DFT results

Formula  Symmetry  Theory  Distance to the next valence band [eV]
C13H10N4  Cc, #9  r2SCAN+rVV10  0.00
NaPmCr2O8  I-4m2, #119  r2SCAN  0.04
CsKLiBr3  Cmcm  r2SCAN+rVV10  0.00
MoFe2P12  Pbcn, #60  r2SCAN  0.00
LiNbO3-type lithium tantalate  -  r2SCAN  0.00
Cs3Ge2BO7  C2/c, #15  r2SCAN  0.00
TlAgSn2Cl6  P1, #1  r2SCAN+rVV10  0.22
RbH4Cl  Pmmn  r2SCAN  0.00